With SevenNet-0 (machine-learned potential), we obtain for TiV2Sn (Ama2) (remark: without LO-TO splitting) a maximum zone-center phonon frequency (no LO-TO splitting) of 234 cm-1.
Calculations on NiCuGaAl (F-43m) with DFT-PBEsol (remark: without LO-TO splitting) yield a maximum zone-center phonon frequency (no LO-TO splitting) of 287 cm-1.
With DFT-PBEsol, we obtain for Ta3Ir2In3 (P-62m) (remark: without LO-TO splitting) a maximum zone-center phonon frequency (no LO-TO splitting) of 187 cm-1.
With PET-OMat-S (machine-learned potential), we obtain for LaAuZn (P-6m2) (remark: without LO-TO splitting) a maximum zone-center phonon frequency (no LO-TO splitting) of 156 cm-1.